DFT results

Crystal  Case  Method  Remark  Energy relative to AbBcA BaAcB stacking [meV per unit cell]  Interlayer spacing between the facing atomic planes [Å]
a bilayer of α-In2Se3-type Al2Te3 (fourfold side down) midway between AbBcA BaAcB and AbBcA CbBaC stacking  sites lettered from the bottom, anions in capitals  optB86b-vdW  not checked against measurements; rough, as the gap is nearly or fully closed; sensitive to the choice of valence shells  20.72  3.572
bilayer of α-In2Se3-type Al2Se3 (fourfold side down) midway between AbBcA BaAcB and AbBcA CbBaC stacking  sites lettered from the bottom, anions in capitals  optB86b-vdW  not checked against measurements; rough, as the gap is nearly or fully closed; sensitive to the choice of valence shells  15.63  3.373